SevenNet-0+D3(BJ) (machine-learned potential) gives BaCa3La2Nb2O12 [Pm] a ΔH_f of -3.07 eV per atom.

r²SCAN+D3(BJ) predicts that TaSn2SSe5 [Cm] has a ΔH_f of -0.61 eV per atom.

PET-OMat-S (machine-learned potential) gives PtSeTe [P-3m1] (remark: doubtful: it includes the strain energy of another functional's geometry) a ΔH_f of -0.38 eV per atom.

DFT (PBEsol) predicts that the Pd-Au-In compound PdAuIn2 [Fm-3m] has a ΔH_f of -0.30 eV per atom.

MACE-MPA-0 (machine-learned potential) gives the Ba-Au-Bi compound BaAu4Bi [F-43m] a ΔH_f of -0.39 eV per atom.

PET-MAD-S 1.6 (machine-learned potential) gives Ga3BP4 [Amm2] a ΔH_f of -0.26 eV per atom.

r²SCAN+SOC gives the Ta-V-W compound TaV5W6 [Immm] (remark: doubtful: it includes the strain energy of another functional's geometry) a ΔH_f of -0.05 eV per atom.

DFT-LDA predicts that CsRbK4Br6 [C2/m] has a ΔH_f of -2.25 eV per atom.

HSE06 hybrid DFT gives Mo2WNi3P3 (molybdenum tungsten nickel phosphide) [Amm2] a ΔH_f of -0.54 eV per atom.

MACE-MPA-0 (machine-learned potential) gives the Co-Cu-Al compound CoCu2Al4 [C2/m] a ΔH_f of -0.14 eV per atom.

PET-MAD-S 1.6 (machine-learned potential) predicts that Ir5Pt [P4/mmm] has a ΔH_f of 0.03 eV per atom.

PET-OMat-S (machine-learned potential) predicts that YScCSe [P63mc] has a ΔH_f of -1.18 eV per atom.